Calculations on a Ga atom (bonded to 3 Cl, and to O of the surface) of intact adsorbed GaCl3 on a-InGaZnO4 with OH coverage of 6.9 nm⁻² (coverage 0.86 per nm²) with HSE06 ΔSCF on r2SCAN+rVV10 geometries (remark: its lab check passed, but had no case like this; one small patch, and a learned potential made the glass; the surface is metastable, as it has a lower form; its calibration, in a metal, may not carry over; at best metastable, as a reacted form is lower) yield a binding energy Eb of the gallium 2p3/2 level with respect to the vacuum level of the surface without adsorbates (calibrated to one measured line) of 1123.85 eV.

With HSE06 ΔSCF on r2SCAN+rVV10 geometries, we obtain for a surface Ga atom (bonded to 4 N; 2.5 Å below the surface's top heavy atom; one of 6 alike) of GaN(10-10), with one F on each top Ga and one H on each top N (remark: its lab check passed, but had no case like this; its calibration, in a metal, may not carry over) a Ga 2p3/2 core ionization energy (vacuum-level reference, calibrated using one measured peak) of 1124.09 eV.

With r2SCAN ΔSCF on r2SCAN+rVV10 geometries, we obtain for a surface Ga atom (bonded to 3 O, and to S of the adsorbate; level with the adsorbate-free surface's top heavy atom; one of 2 alike) beside reacted EtSH (split into C2H5S (on Ga) and H (on O)) on pristine (010) facet of β-phase Ga2O3 (coverage 0.73 per nm²) (remark: its lab check passed, but had no case like this; the surface is metastable, as it has a lower form; its calibration, in a metal, may not carry over; other products may be lower) a binding energy Eb of the gallium 2p3/2 level with respect to the vacuum level of the surface without adsorbates (calibrated to one measured line) of 1122.94 eV.

Calculations on a Ga atom (bonded to 3 C, and to O of the surface) of intact adsorbed GaMe3 on amorphous Al2O3 with 7.2 F atoms/nm² (coverage 0.90 per nm²) with r2SCAN ΔSCF on r2SCAN+rVV10 geometries (remark: its lab check passed, but had no case like this; one small patch, and a learned potential made the glass; the surface is metastable, as it has a lower form; its calibration, in a metal, may not carry over; at best metastable, as a reacted form is lower; a bond of the surface opens) yield a binding energy Eb of the gallium 2p3/2 level with respect to the vacuum level of the surface without adsorbates (calibrated to one measured line) of 1124.06 eV.

Calculations on a Ga atom (in a molecule with no bond to the surface; bonded to 3 C) of intact adsorbed GaEt3 on amorphous SiO2 with a surface Si-CH3 density of 4.1 nm⁻² (coverage 0.69 per nm²) with HSE06 ΔSCF on r2SCAN+rVV10 geometries (remark: its lab check passed, but had no case like this; one small patch, and a learned potential made the glass; its calibration, in a metal, may not carry over) yield a binding energy Eb of the gallium 2p3/2 level with respect to the vacuum level of the surface without adsorbates (calibrated to one measured line) of 1121.25 eV.

With r2SCAN ΔSCF on r2SCAN+rVV10 geometries, we obtain for bare GaAs(110) (remark: its calibration, in a metal, may not carry over) a BE(Ga 2p3/2) relative to E_vac for interior atoms ~4 Å beneath the surface (single-line experimental calibration) of 1121.82 eV and a BE(As 3d5/2) relative to E_vac for interior atoms ~4 Å beneath the surface (single-line experimental calibration) of 45.70 eV.

Calculations on a Ga atom (in CH3Ga; bonded to C, and to 2 Ru of the surface) of reacted GaMe3 (split into CH3Ga (on Ru), CH3 (on Ru) and CH3 (on Al and Ru)) on pristine RuAl (110) facet (coverage 1.00 per nm²) with RPBE ΔSCF on r2SCAN+rVV10 geometries (remark: its lab check passed, but had no case like this; its calibration, in a metal, may not carry over; other products may be lower) yield a Ga 2p3/2 BE (vs. EF, one-point calibration to experiment) of 1116.16 eV.